Computed values

formula & space group & method & result \\
\hline
LiCrSe2 & Pnnm & DFT-r2SCAN & E_f -1.01 eV per atom \\
CsTaSe3 & Cmc21 & r2SCAN+rVV10 & V/N 30.2 Å3/atom \\
B3AsSe6 & P31m, trigonal & DFT-r2SCAN & V/N 21.6 Å3/atom \\
NaAgTe & Pnma, orthorhombic & DFT-r2SCAN & V/N 25.2 Å3/atom \\